First-principles data

- hydrolytic scission of the Si–N linkage of SiF₃-N(SiH₃)₂, a molecular model of silicon nitride, facilitated by F⁻ in aqueous medium, microsolvated by 3 extra waters, 1 mol/L etchant, associative route, not the most favorable path found: ωB97M-V/C-PCM//B3LYP-D4 (remark: this method missed its lab check; ωB97M-V's Si-N barriers are far below those from measured etch rates) Δ‡G at 25 °C (greatest increase from the reactants or any preceding local minimum) 67.0 kJ/mol
- Si-O bond breaking by H2O, with assistance from H₂SO₄, in the water-solvated Si(OH)₂F-OSiH₃ cluster model of SiO₂, microsolvated by 3 additional H2O, c(preassociated etchant) = 1 mol/L, associative path: LC-ωPBE-D3(BJ)/SMD//B3LYP-D4 (remark: this method missed its lab check; in ωB97M-V/SMD it lies below a neighboring minimum, so is no barrier from that side) Gibbs free energy of TS3 (H transfer) relative to the separated reactants at 25 °C 54.5 kJ/mol
- nickel disilicide, (223) surface plane, unreconstructed fluorite lattice, miscut from (111), terraces capped by a whole Si-Ni-Si triple layer, third most favourable edge in PBEsol with chemical potentials halfway between their limits, 4-coordinate Ni as the most undercoordinated atom, 1 Si atom missing per repeat compared with the bulk and terraces: RPBE on rescaled PBEsol geometries (remark: not checked against measurements) specific surface energy (chemical potentials midway between the pure elements' limits) 1.1 J/m2
- cerium-doped HfO₂, antipolar orthorhombic phase (Pbca), dopant concentration 25% of cation sites, fully relaxed Hf₂₄Ce₈O₆₄ supercell, one special quasi-random structure: r²SCAN (remark: not checked against measurements) relative energy (polar Pca2_1 phase = 0) -0.2 meV per formula unit
- gaseous VO(OMe)3, name: trimethoxooxovanadium: ωB97M-V//ωB97X-D3(BJ) cation relaxation energy (E_relaxed − E_neutral geometry) -0.42 eV, energy of the optimised anion relative to the vertically formed anion -1.06 eV
- tetragonal Sc₂Ir₅SiB₂ [P4/mbm], after r2SCAN structural relaxation: r2SCAN + Boltzmann transport with a constant mean free path (remark: not checked against measurements) Δρ⊥/ρ0 (orbital, averaged over three axes, Bλ = 100 T·nm) 1.8 %, Δρ⊥/ρ0 (orbital, averaged over three axes, Bλ = 1000 T·nm) 41 %, orbital Δρ∥/ρ0 averaged over three axes at Bℓ = 100 T·nm 1.5 %, orbital Δρ∥/ρ0 averaged over three axes at Bℓ = 1000 T·nm 30 %
- a free-standing (10-10) film of 4 cation layers cut from wurtzite (P63mc) GaN, bare: r2SCAN+rVV10 (remark: not checked against measurements; the k-mesh can miss a band edge) average ionization potential of the two surfaces 5.89 eV, electron affinity χ (two-surface average) 3.99 eV, theoretical VBM–CBM gap (counting any surface states) 1.9 eV
- gas-phase reaction Y(OEt)3 → Y(OH)(OEt)2 + C2H4: transition-state theory on r2SCAN-D4//PBE0-D3(BJ) (remark: not checked against measurements) log10 of the high-pressure-limit unimolecular rate constant k∞ in s⁻¹ at 200 °C -16.3, log10 of the high-pressure-limit unimolecular rate constant k∞ in s⁻¹ at 300 °C -11.1, log10 of the high-pressure-limit unimolecular rate constant k∞ in s⁻¹ at 400 °C -7.4
- rhombohedral lithium niobate [R3c], LiNbO₃-type phase, stretched in the [0001] direction under uniaxial stress conditions: r²SCAN (remark: this method missed its lab check; in r2SCAN an instability sets in before the peak) ideal tensile strength (first maximum of the true stress) 26.0 GPa, ideal strength to Young's modulus ratio 0.127
- a-InGaZnO (In:Ga:Zn = 1:3:2), O atom (bonded to 1 In, 1 Ga and 1 Zn; 3.12 Å from the defect) at an O vacancy holding one H (charge +1; as H on metal; the missing O was bonded to 1 In, 1 Ga and 2 Zn; nearest metals Ga at 1.7 Å, Zn at 2.1 Å, Zn at 2.3 Å, In at 2.8 Å and Ga at 3.5 Å): r²SCAN (remark: such values missed their lab check; a learned potential made the glass) NQCC C_Q for ¹⁷O 5.43 MHz, EFG asymmetry parameter η 0.21
- layered hexagonal phase of GaN with a lanthanum cation fraction of 8.33%, constrained to stay flat, fully relaxed Ga₄₄La₄N₄₈ supercell, one special quasi-random structure: r2SCAN+rVV10 V/N_cation 23.80 Å^3, axial ratio c/a 1.426
- hydroxylated β-Ga₂O₃(010) with 5.8 terminal and 5.8 bridging OH/nm², reaction O-GaMe2* + H2O → O-GaMe(OH)* + CH4 (co-reactant's ligand exchange; following O-H* + GaMe3 → O-GaMe2* + CH4; the grafted Ga is bonded to one O and one OH of the surface), 1.37 nm² simulation cell: r2SCAN+rVV10 Bader partial charge of the reacting gallium atom at the transition state 1.65 e, Bader partial charge of the reacting carbon atom at the transition state -0.46 e, Bader partial charge of the reacting oxygen atom at the transition state -1.21 e, Bader partial charge of the reacting hydrogen atom at the transition state 0.43 e
- the reaction 3 Rh(Me-amd)(CO)2(g) + 4/3 Si3H8(g) → Rh3Si4(s) + 3/2 CH3CHNCH3(g) + 3/2 CH3NCCH2(g) + 3 HCN(g) + 6 CO(g) + 25/3 H2(g), Me-amd: N,N'-dimethylacetamidinate: RPBE//rev-vdW-DF2 (remark: this method missed its lab check, putting depositions too far uphill) ZPE-uncorrected reaction energy (electronic energies only) 5.14 eV, reaction free energy at 200 °C with each gas at 1 bar -6.29 eV, reaction free energy at 300 °C with each gas at 1 bar -8.33 eV, reaction free energy at 400 °C with each gas at 1 bar -10.38 eV
- the gas-phase dissociation GeH(NMe2)2 → GeH(NMe2) + NMe2: B2GP-PLYP-D3(BJ)//ωB97X-D3(BJ) (remark: not checked against measurements) bond dissociation energy (BDE) at 0 K 1.30 eV
- gas-phase reaction Mo(EtCp)2H2 + H2 → Mo(EtCp)H3 + EtCpH: ωB97M-V//PBE0-D3(BJ) (remark: not checked against measurements; the saddle lies below the separated products; the products need a change of spin; oxidative addition wasn't searched) one-step activation enthalpy at 298 K relative to the separated reactants 294.8 kJ/mol, one-step Gibbs free energy barrier at 298 K and 1 bar relative to the separated reactants 327 kJ/mol, one-step Gibbs free energy barrier at 500 K and 1 bar relative to the separated reactants 350 kJ/mol, one-step Gibbs free energy barrier at 700 K and 1 bar relative to the separated reactants 375 kJ/mol
- scission of SiH₃Cl* into SiH₂Cl* and H* on the (100) face of the δ phase of Ni₂Si terminated by Ni (axes b < a < c): harmonic transition-state theory on optB88-vdW//rev-vdW-DF2 (remark: the same calculation in rev-vdW-DF2 missed its lab check on barriers; it probably has a faster way to split) log10(kf/s⁻¹) at 200 °C 12.8, log10(kf/s⁻¹) at 300 °C 12.9, log10(kf/s⁻¹) at 400 °C 12.9, lg(k_rev/s⁻¹) at 300 °C, site-normalised, unit coverages 10.4, log10 of the fraction of gas-phase collisions with the surface that lead to reaction at 300 °C 0.0
- aminated m-HfO₂(001) with 3.8 bridging NH₂ and 3.8 bridging OH per nm², etch step *Hf + *NH2 + HCl(g) + H2O(g) → *Hf-Cl + H2O(g) + NH3(g) (HCl turning NH2 into NH3, with H2O as the proton's relay), in-plane supercell area: 1.06 nm2: transition-state theory on r2SCAN+rVV10 (remark: not checked against measurements; a barrierless path may exist; a lower path may exist; the barrier may be largely the molecule's release from another site; the products lie above the transition state; the surface is metastable, as it has a lower form) log10(k/s⁻¹) from the adsorbed state at 25 °C 5.5, log10(k/s⁻¹) from the adsorbed state at 250 °C 8.5, log10(k/s⁻¹) from the adsorbed state at 600 °C 10.0
- cubic TaN(100) + 15.6 F/nm² (adsorbed on the bare surface), in-plane supercell area: 0.77 nm2: r2SCAN+rVV10 (remark: a rebuilt layer, which a real surface needn't reach; from a provisional projection; r2SCAN+rVV10's magnetism here may be an artefact; the slab may be too thin; the starting surface has a lower form) ICOHP_avg,before of retained Ta–N back bonds for surface Ta that ends up bonded to 1 added F -3.91 eV, mean ICOHP of the intact Ta–N back bonds after modification, for surface Ta bonded to 1 added F -3.99 eV
- the gas-phase reaction BCpCl2 → BCl2 + Cp: ωB97M-V//PBE0-D3(BJ) (remark: not checked against measurements) bond dissociation enthalpy, ΔH_298 363.6 kJ/mol, ΔrG (298 K, 1 bar) 309 kJ/mol, ΔrG (500 K, 1 bar) 271 kJ/mol, ΔrG (700 K, 1 bar) 233 kJ/mol
- the gas-phase protolysis MoH2Cp2 + HCOOH → MoH(HCOO)Cp2 + H2: ωB97X-D3(BJ) ΔS‡ (298 K, 1 bar, singlet path, vs. separated reactants) -155.3 J/(mol K), ZPE correction to the singlet barrier height measured from the isolated reactants -10.8 kJ/mol
- a-InGaZnO (In:Ga:Zn = 2:2:1), O atom (bonded to 1 In, 2 Ga and 1 Zn; 3.16 Å from the defect) at interstitial H (charge -1; as a hydroxyl; nearest metals Ga at 2.3 Å, In at 2.6 Å, In at 2.7 Å, Ga at 2.7 Å and In at 2.9 Å): LAK on r2SCAN geometries (remark: such values missed their lab check; a learned potential made the glass; the structure isn't a minimum in HSE06; metals trap two of the electrons, and in HSE06 such forms are almost never as stable as charge +1) NQCC C_Q for ¹⁷O 2.57 MHz
- CuAu-I ordered InGaAs₂ [P-4m2], vacancy-vacancy pair (V_In–V_As), chemically ordered alloy, most stable configuration at every charge state: r²SCAN (remark: not checked against measurements) lowest principal value of the elastic dipole tensor for q = +1, EF = E_VBM (positive = expansive) -2.8 eV, elastic dipole tensor, middle principal component, q = +1, EF at VBM, positive if the defect expands the lattice -2.7 eV, P_max(q = +1, EF = E_VBM), largest eigenvalue of the elastic dipole tensor (positive = expansion) -0.7 eV
- Cu occupying Al sites at a symmetric tilt boundary in CsCl-type RuAl (Σ = 5, boundary plane (310), tilt axis [001]), 3.55 at/nm² of solute: r²SCAN min. Cu-Al interatomic distance, d_min 2.37 Å, min. Cu-Ru interatomic distance, d_min 2.57 Å, closest Cu-Cu approach 2.98 Å, copper solute charge by Bader partitioning -0.28 e, GB expansion along the plane normal, referenced to the clean GB -0.08 Å
- Pca2₁ Hf₀.₅Zr₀.₅O₂ with 12.5% Ga on cation sites, compensated by vacancies on 3.12% of O sites, (001)-oriented film, ε = +2% (biaxial), one Hf₁₄Zr₁₄Ga₄O₆₂ special quasirandom structure, monodomain, x1 along the long cell axis, x3 along P referenced to fluorite: r2SCAN+rVV10 (remark: not checked against measurements; the polar phase is strongly distorted) piezoelectric modulus d33,f of a laterally clamped film along the surface normal -6.49 pm/V
- Ir(111)-(2×2) with 0.25 ML of O in fcc sites, C atom (bonded to O and Ir of the surface) of reacted CF (split into CO (with O from the slab, on Ir) and F (on Ir)), θ = 0.98 nm⁻²: RPBE ΔSCF on r2SCAN+rVV10 geometries (remark: not checked against measurements; other products may be lower) carbon 1s core-electron binding energy shift (ΔCEBE) from C bonded to 4 H in gaseous CH₄, after addition of the work function of the surface without adsorbate 0.47 eV
- silicon, Cl-S pair (Clᵢ–S_Si), spin state with total moment 0 μB for defect charge +1 and 1 μB for defect charge 0: HSE (remark: it has rearranged away from the named sites; from an extrapolated curve; such values missed their lab check) relaxation energy in charge state 0, from the equilibrium geometry of charge state +1 0.25 eV
- HfO₂/SiO₂/(110) Si heterostructure, Si atom (bonded to 4 O at 1.60 to 1.64 Å; 4.0 Å from the defect's centre; 1.4 Å into the amorphous SiO2 from the Si/SiO2 interface at the channel's upper face) at a Si dangling bond (backed by three Si, a centre of the Pb family) (charge 0; spin moment 1 μB; 0.9 Å into the Si from the Si/SiO2 interface at the channel's upper face) in a stack: r2SCAN ΔSCF on HSE06 geometries (remark: atoms' shifts narrowly missed their lab check; one small model of the interface; the mean of any spin-split line; the frozen core made Si's shifts 12% too large in test molecules) Si 2p binding energy shift with respect to the same atom without the defect 0.06 eV
- amorphous In-Ga oxide (In:Ga = 3:1), mean spectrum of 32 random O atoms, defect-free, 1 eV broadening, energy scale calibrated to ZnO's measured peak: r2SCAN with half a core hole (remark: such values missed their lab check; a learned potential made the glass) O K-edge onset energy (σ = 0.25 Mb) 531.68 eV, center of mass of the O K-edge XAS spectrum between 528 and 548 eV 538.56 eV, energy of the 1st of 2 peaks in the oxygen K-edge X-ray absorption spectrum 533.8 eV, energy of the 2nd of 2 peaks in the O K-edge XANES 538.2 eV
- amorphous InGaZnO4 (cooled at 3 K/ps), Ga atom (bonded to 4 O; 2.89 Å from the defect) at an O vacancy holding two H (charge +2; as one H on metal and a hydroxyl; the missing O was bonded to 3 Ga; nearest metals Ga at 1.6 Å, Ga at 2.1 Å, Ga at 2.7 Å, Ga at 2.9 Å and In at 3.4 Å): r²SCAN (remark: such values missed their lab check; a learned potential made the glass; includes a lasting rearrangement of the glass) ⁷¹Ga C_Q 17.3 MHz, EFG asymmetry parameter η 0.75
- bare TiN(100) surface, reaction [C4H4N]* + MoO2Cl2 → Cl* + [C4H4N]MoO2Cl* at a full inhibitor layer of pyrrole (bound by pyrrole → C4H4N* + ½ H2; 3.9 per nm²), 1.78 nm² periodic slab model: rev-vdW-DF2//r2SCAN+rVV10 (remark: not checked against measurements; its electronic state is in doubt; other bonds change too) TS energy relative to separated reactants -0.99 eV, activation energy Ea referenced to the adsorbed state 0.63 eV
- amorphous indium zinc oxide (2:1 In:Zn) with one O replaced by Cl, O site, pre-defect bonds 2.07/2.10 Å to Zn and 2.17/2.32 Å to In, EF = EC, vs. ½Cl₂ and ½O₂: HISS (remark: a learned potential made the glass; not checked against measurements; one site in one model; includes a lasting rearrangement of the glass) E_f (q = -1) 3.28 eV
- the reaction BOH* → OH* + B* on Ru(0001): optB88-vdW//rev-vdW-DF2 (remark: the same calculation in rev-vdW-DF2 missed its lab check) activation energy (Ea) relative to the adsorbed reactant state 1.88 eV